We ran r2SCAN+U on Mn2VO4 (space group I4_1/amd) and found that its magnetic moment is 0.00 μB per atom.
When Cu2WO6 (space group P1) is calculated with DFT-r2SCAN, the magnetic moment is 0.00 μB per atom.
When chalcopyrite MgGeSb2 is calculated with r2SCAN+rVV10, the magnetic moment is 0.00 μB per atom.
When BaCr2RuO6 (space group P312) is calculated with r2SCAN+U, the magnetic moment is 0.20 μB per atom.
We ran DFT-r2SCAN on TaN2 (tantalum dinitride) (space group C2/m) and found that its magnetic moment is 0.00 μB per atom.
We ran DFT-r2SCAN on ThC (thorium(IV) carbide) (space group P-62m) and found that its magnetic moment is 0.00 μB per atom.
We ran DFT-r2SCAN on Zr3O (space group Cmmm) and found that its magnetic moment is 0.00 μB per atom.
When alpha-titanium(II) oxide (space group C2/m) is calculated with DFT-r2SCAN (remark: the magnetic order is undecided), the magnetic moment is 0.00 μB per atom.
We ran r2SCAN+rVV10 on La4AsO2 (space group C2/m) and found that its magnetic moment is 0.04 μB per atom.
When Sc2B (space group P-6m2) is calculated with DFT-r2SCAN, the magnetic moment is 0.06 μB per atom.
When KTmAgO2 (space group Pc) is calculated with DFT-r2SCAN (remark: 4f moments left out), the magnetic moment is 0.00 μB per atom.
When fluorite-type AuGa2 is calculated with DFT-r2SCAN, the magnetic moment is 0.00 μB per atom.
When Zn2Ti2O5 (space group C2/m) is calculated with r2SCAN+U, the magnetic moment is 0.00 μB per atom.
When HgWI6 (space group P42/mcm) is calculated with r2SCAN+rVV10, the magnetic moment is 0.05 μB per atom.
When Cu2HgSn2O4 (space group P1) is calculated with r2SCAN+rVV10, the magnetic moment is 0.00 μB per atom.
When Cr2Al (space group P-3m1) is calculated with r2SCAN+rVV10, the magnetic moment is 0.00 μB per atom.
When FeAlVO5 (space group C2/c) is calculated with r2SCAN+U, the magnetic moment is 0.50 μB per atom.
When MgCo (space group P4/nmm) is calculated with DFT-r2SCAN, the magnetic moment is 0.89 μB per atom.
We ran r2SCAN+U on Pt2CrTiO6 (space group P-1) and found that its magnetic moment is 0.00 μB per atom.
We ran DFT-r2SCAN on ZnSc2S4 (space group Fd-3m) and found that its magnetic moment is 0.00 μB per atom.
When IrSbTe4 (space group P2_1/m) is calculated with r2SCAN+rVV10, the magnetic moment is 0.00 μB per atom.
We ran DFT-r2SCAN on FeNi2Au (space group P-1) (remark: the magnetic order is undecided) and found that its magnetic moment is 1.12 μB per atom.
We ran DFT-r2SCAN on Ti2RhCu2Ge2Si2 (space group Cmcm) and found that its magnetic moment is 0.00 μB per atom.
We ran r2SCAN+rVV10 on Nb2SiO7 (space group C2/c) and found that its magnetic moment is 0.00 μB per atom.